First-principles data

- monoclinic HfO2 (P21/c), C(i), overall spin moment 1 μB when the defect charge is -3, 0 μB when it is -4, metastable arrangement when it is -4: HISS (remark: one charge is never the lowest (negative U); the same atoms are lower as another defect; this method missed its lab check) trap level E_t − E_v (4−/3−) 5.19 eV, trap depth E_c − E_t (4−/3−) 1.39 eV
- R3m InGaZnO4 with Hf substituted for 6.25% of the Zn atoms (7.7×10²⁰ cm⁻³), crystalline, separate Ga and Zn layers, periodic dopants (q = 0), undoped r2SCAN cell, w/o SOC: TASK on r2SCAN geometries (remark: the same calculation in HSE06 missed its lab check) E_F − E_V 3.985 eV, doping-induced increase in optical bandgap 1.348 eV, m*_e,opt 0.508 mₑ, bare plasma frequency ω_p 2.04 eV
- Cl substituting for Mo at the coincidence interface of tetragonal MoSi2(110) with Si-terminated 3C-SiC(111), one solute atom per 0.71 nm², matched at 4:9 surface cells, rotated by 0.1°, SiC strained by -2% and -2.3%: RPBE (remark: the same calculation in r2SCAN missed its lab check; an idealized interface, with no sites tried inside the SiC) free-surface minus interface segregation energy per solute atom (Rice-Wang, negative = embrittling), with the solute on the MoSi2 fracture surface -2.72 eV
- rutile TiO2 with 2 Al for Ti and 1 O vacancy in 8 formula units, lowest arrangement found, (101) film clamped to the lattice of RuO2, space group P1, the ideal rutile cell's axes, single domain at 0 K and fixed strain: r2SCAN+rVV10 with PBEsol's Born charges and ε∞ (remark: this method missed its lab check; undoped rutile TiO2 comes out much too soft) smallest eigenvalue of the static dielectric tensor 27.8, intermediate principal static dielectric constant 32.3, largest principal component of the total (electronic + ionic) static dielectric tensor 67.6
- bare TiO2-terminated tetragonal SrTiO3(001), etch step NF3(g) → F (on 1 Ti) + NF2 (on 1 Ti), where the NF2 is held only through its F, with no bond from its N to the surface (NF3 breaking its N-F bond), surface unit cell of 1.21 nm²: HSE06-D3(BJ)//r2SCAN+rVV10 (remark: not checked against measurements) activation barrier relative to the adsorbed state 0.83 eV, transition-state energy vs. reactants at infinite separation 0.42 eV, overall energy barrier (largest energy rise from any state to any later state) 0.83 eV
- reaction Mo(N(CH3)2)2* + O* → Mo(CH3NCH2)(N(CH3)2)* + OH* on Mo(111): harmonic transition-state theory on r2SCAN+rVV10//rev-vdW-DF2 (remark: the same calculation in rev-vdW-DF2 missed its lab check on barriers) log10 of the forward rate constant in site⁻¹ s⁻¹ at 200 °C and unit coverages 4.4, log10 of the forward rate constant in site⁻¹ s⁻¹ at 300 °C and unit coverages 5.9, log10 of the forward rate constant in site⁻¹ s⁻¹ at 400 °C and unit coverages 6.9, base-10 logarithm of the per-site reverse rate constant in s⁻¹ at 300 °C and unit coverages 8.2
- α-quartz SiO2(0001) with 9.7 geminal silanols per nm², surface O atom (bonded to H, and to C of the adsorbate; accepting an H bond from O, donating an H bond to O; 0.6 Å above the adsorbate-free surface's top heavy atom) beside reacted CH2 (turned into CH3O (with OH from the slab, on Si)), coverage 0.70 per nm²: r2SCAN ΔSCF on r2SCAN+rVV10 geometries (remark: its lab check passed, but had no case like this; other products may be lower) binding energy E_b of the oxygen 1s level with respect to the vacuum level of the surface without adsorbates (calibrated to one measured line) 538.60 eV, O 1s binding energy shift relative to the substrate peak 0.59 eV, initial-state part of BE(O 1s) − BE(substrate O 1s) 0.20 eV, final-state relaxation term in BE(O 1s) − BE(substrate O 1s) 0.39 eV
- amorphous mixed oxide of indium, gallium and zinc in the atomic proportions 2:1:2, O atom (bonded to 3 In and 1 Zn; 3.04 Å from the defect) at interstitial H (charge -1; as a hydroxyl; nearest metals In at 2.6 Å, Zn at 2.7 Å, In at 2.7 Å, In at 2.7 Å and In at 2.8 Å): r2SCAN (remark: not checked against measurements; a learned potential made the glass; it may ionize in a larger cell; metals trap two of the electrons, and in HSE06 such forms are almost never as stable as charge +1; includes a lasting rearrangement of the glass; without the cell's charged background, about 0.2 eV higher per unit of positive charge; with the core hole its sign may differ) initial-state O 1s binding energy relative to the average for oxygen in the defect-free film -0.03 eV, ΔE_B(O 1s, initial state) with respect to the same site in the defect-free cell 0.02 eV
- exchange reaction WF6(g) + Zn(C2H5)2(g) → W(C2H5)F5(g) + Zn(C2H5)F(g): ωB97M-V//ωB97X-D3(BJ) (remark: not checked against measurements) ΔH‡(298 K) relative to separated reactants on the singlet surface 58.3 kJ mol⁻¹
- electron-impact dissociative attachment of NbI2 gas forming NbI and I⁻: B2GP-PLYP-D3(BJ)//ωB97X-D3(BJ) (remark: not checked against measurements) 0 K thermochemical threshold energy 0.74 eV
- amorphous indium-zinc oxide (5:1 In:Zn), In atom (bonded to 6 O at 2.11 to 2.59 Å), non-defective cell, melt-quench realization 1: HSE06 on r2SCAN geometries (remark: such values missed their lab check, which had only other elements; a learned potential made the glass) ¹¹⁵In quadrupolar coupling constant C_Q -215 MHz
- alpha-AlF3 (R-3c): rev-vdW-DF2 highest phonon wavenumber, LO-TO splitting not included 732 cm-1, ZPE 0.069 eV/atom, molar vibrational entropy at 298 K (per mole of formula units) 68.4 J/(mol K)
- gas-phase reaction RuCl2(CO)3 → RuCl(CO)3 + Cl: ωB97M-V//PBE0-D3(BJ) (remark: not checked against measurements) molar reaction enthalpy at 298 K 281.4 kJ mol⁻¹
- gaseous EtOH⁺, doublet, cation of: ethanol: ωB97X-D3(BJ) smallest carbon-hydrogen bond distance 1.086 Å, largest carbon–hydrogen bond length 1.092 Å, r(C-C) 1.736 Å, carbon–oxygen bond length 1.329 Å, oxygen–hydrogen bond length 0.977 Å
- gas-phase dissociative electron attachment e⁻ + SiBr(OMe) → SiBr + OCH3⁻: ωB97M-V//ωB97X-D3(BJ) (remark: not checked against measurements) 0 K thermochemical threshold energy 3.32 eV
- reaction Rh(acac)(CO)2* → Rh(CO)2* + acac* on Rh(111) precovered with 23.5 B per nm², 1.57 nm² cell, acac: acetylacetonate: harmonic transition-state theory on rev-vdW-DF2 (remark: this method missed its lab check on clean surfaces' barriers; the layer has a lower arrangement that the search missed; the saddle has no imaginary mode on a rigid slab; the surface itself rearranges; the search may have missed a lower arrangement of the layer; may be too fast, as any rise to the separated fragments isn't counted) log10 of the reactive uptake coefficient per gas-surface collision at T = 300 °C 0.0
- (Zn, V)-codoped w-AlN with Zn on 4.17% and V on 2.08% of cation sites, fully relaxed Al45Zn2VN48 supercell, one special quasi-random structure: r2SCAN+rVV10 static dielectric constant perpendicular to c at fixed strain 8.28, static k value along c at fixed strain 9.93
- pristine TiN(100), reaction Zr(NMe2)4 → C8H23N4Zr* + H* (by C-H scission, with the H going to the surface's N; Zr(NMe2)4 = tetrakis(dimethylamido)zirconium), 1.16 nm² surface unit cell: RPBE//r2SCAN+rVV10 (remark: not checked against measurements) ΔE_rxn (separated reactants → adsorbed products) 1.91 eV
- layered hexagonal (held flat) GaN with Mg on 8.33% of the cation sites and Ti on 8.33% of the cation sites, stress-free, one quasi-random Ga40Mg4Ti4N48 cell: r2SCAN+rVV10 (remark: not checked against measurements) a-axis lattice constant 3.339 Å, lattice constant c 4.605 Å
- third transition state in the aqueous cleavage of the Si-Ge bond of SiHF2-GeH3 (a cluster model of SiGe) by F⁻, 3 further explicit waters, etchant at 1 mol/L, associative path; at this point: Si-Ge breaks: ωB97M-V/SMD//B3LYP-D4 Wiberg bond order (WBO) of the silicon–germanium bond to the leaving group 0.19, IAO partial charge of the central Si 1.72 e, IAO partial charge of the leaving germanium atom -0.33 e
- a-InGaZnO4 cooled at a rate of 3 × 10¹² K/s, Ga atom (neighbours O at 1.80, 1.81 and 1.86 Å; H at 1.67 Å; nearest metal Zn at 3.05 Å; 1.67 Å from the defect) at an O vacancy holding two H (charge +2; as one H on metal and a hydroxyl; the missing O was bonded to 2 In, 1 Ga and 1 Zn; nearest metals Ga at 1.9 Å, Zn at 2.1 Å, In at 2.3 Å, In at 2.5 Å and Zn at 3.3 Å): LAK on r2SCAN geometries (remark: such values missed their lab check; a learned potential made the glass; the sign means little, as η is near 1) nuclear quadrupole coupling constant C_Q of ⁷¹Ga 14.2 MHz, electric field gradient asymmetry parameter 0.94
- AlN(10-10) + 6.5 F/nm² (adsorbed on the bare surface), surface unit cell of 0.93 nm²: rev-vdW-DF2//r2SCAN+rVV10 (remark: a rebuilt layer, which a real surface needn't reach) vacuum potential energy step change from the unmodified surface, relative to the deep-slab potential 1.04 eV
- a free-standing (101) film of 6 cation layers cut from tetragonal (P42/nmc) HfO2, indexed on a 3.6 × 3.6 × 5.2 Å cell, bare, doped with 1 Y for Hf and 1 interstitial H per 45 Å² cell, dopants in the second cation layer: one-shot HSE06 on r2SCAN+rVV10 orbitals and geometries (remark: not checked against measurements; the doped film is only metastable) solution energy (taking up bixbyite Y2O3 and H2O and giving off monoclinic HfO2) -0.270 eV per Y
- one added water molecule (whole or as two hydroxyls) in amorphous In-Ga oxide (In:Ga = 1:5), at a site beside a void where it rests at charge 0 as two hydroxyls, with O bonded to Ga at 1.85 Å, Ga at 2.17 Å, and O bonded to Ga at 1.87 Å, Ga at 1.94 Å, Fermi level at the conduction band minimum, against water vapour: HSE06 (remark: a learned potential made the glass; not checked against measurements, and a related check on crystals missed; without dispersion; one site in one model) defect formation energy, q = 0 -0.38 eV